amorphous indium-zinc oxide (1:5 In:Zn), Zn atom (bonded to 4 O; 2.35 Å from the defect) (the lower in coupling of 2 such) at interstitial H (charge -1; as a hydroxyl; nearest metals Zn at 2.3 Å, Zn at 2.3 Å, Zn at 2.6 Å, In at 2.6 Å and In at 2.6 Å) by r²SCAN (remark: such values missed their lab check; a learned potential made the glass; metals trap two of the electrons, and in HSE06 such forms are almost never as stable as charge +1) => quadrupole coupling C_Q of ⁶⁷Zn -29.7 MHz, field-gradient asymmetry η 0.71